tetragonal Ga₂ZnPdLa(100) surface (I4̄m2), 8.7 Å thin film by r2SCAN+SOC -> density of states within about 0.2 eV of the Fermi level 0.503 states/eV per atom
orthorhombic Au₃Y (Pmmn) by r2SCAN -> volume 20 Å³/atom
triclinic Zr₂HfS₃Te₃ (P1), ultrathin sheet, 1L by HSE12s -> calculated smallest direct gap 0.542 eV
GaZnScCa, (110) thin film, approximately 7 Å thick by vdW-DF-cx -> density of states within about 0.2 eV of the Fermi level 0.646 states/eV per atom
triclinic PtTeCl₂ (P1̄), ultrathin sheet, 2 monolayers by r2SCAN+rVV10 (remark: doubtful) -> hole mass (harmonic mean over directions) 2.129 m_e
monoclinic Cu₈La₄As₅P (C2) by r2SCAN (remark: doubtful: the cells may differ in a second way, such as a distortion that only some of them made, so their differences needn't come from the stated change) -> energy of formation -0.7 eV/atom
CoPtCuAl5, (110) film, about 8 Å thick, with Ti for the outermost Al by HSE06 -> density of states within about 0.2 eV of the Fermi level 0.338 states/eV per atom
monoclinic Na₂H₂Cl₃F (Pm) by HSE06 -> volume 20 Å³/atom
TiSiO4 (P-421m), neutral O interstitial, 48-atom cell, from the pure elements by SCAN+rVV10 (remark: doubtful: it includes the strain energy of another functional's geometry) -> defect formation energy 2.3 eV
AuInBi (P63mc), (11-20) surface, 6.7 Å film by rMS-RPBEl (remark: doubtful: it includes the strain energy of another functional's geometry) -> surface energy 0.4 J/m2
orthorhombic NiNbTa(100) surface (Fddd), 7.5 Å thin film by r2SCAN -> surface energy 2.6 J/m2
cubic SnAuSb (F4̄3m), neutral Cuᵢ, 24-atom supercell by r2SCAN+D3(BJ) -> density of states within about 0.4 eV of the Fermi level 0.342 states/eV per atom
ZnRh₅, (101) thin film, around 10 Å thick, {331} surface in the parent cubic setting, substitutional Co on the outermost Rh sites by HSE06 -> calculated band gap 0.0 eV
Mn2Cr3AlSe8 (R-3m), neutral Al-on-Cr antisite, 28-atom cell, from the pure elements by PBEsol -> defect formation energy -1.0 eV
trigonal Mo₅V₃N₈ (P3̄m1) by OFR2 -> density of states within about 0.4 eV of the Fermi level 0.490 states/eV per atom
rhombohedral Al₄Cu₂Ag(0001) surface (R3̄m), 15.3 Å thin film by EAM (force field) -> surface energy 0.9 J/m2
NiSiSe (Pca21) by PET-OMat-S (machine-learned potential) -> bulk modulus 113 GPa
cubic titanium(III) fluoride, Zr_Ti, 1 out of 8 by r2SCAN+rVV10 -> net spin moment of the cell 8 μB, largest spin moment on one atom 0.940 μB
Ti₂HfTe₆, neutral Hf_Ti in a sheet, 36-atom supercell by r2SCAN+D3(BJ) -> work function 5.0 eV
NbReS4 (P-1), V substituting for Nb, 1 in 6 by r2SCAN-L (remark: doubtful: the cells may differ in a second way, such as a distortion that only some of them made, so their differences needn't come from the stated change) -> density of states within about 0.4 eV of the Fermi level 0.336 states/eV per atom
triclinic V₂Se₃ (P1̄) by PET-OMat-S (machine-learned potential) (remark: not the ground state; without LO-TO splitting) -> top optical phonon 337 cm-1
cubic Si₈C₇Ge (F4̄3m), N_C (site 2 of 2), 1 out of 28 by HSE06 -> calculated gap between filled and empty levels 0.000 eV
Hf3PtSe8 (C2/m), neutral Hf vacancy (site 1 of 2), 36-atom cell, from the pure elements by PBEsol (remark: doubtful: it includes the strain energy of another functional's geometry) -> defect formation energy 6.1 eV
tetragonal SnInAu₂Ba(100) surface (I4̄m2), 4.6 Å thin film by LDA -> work function 3.9 eV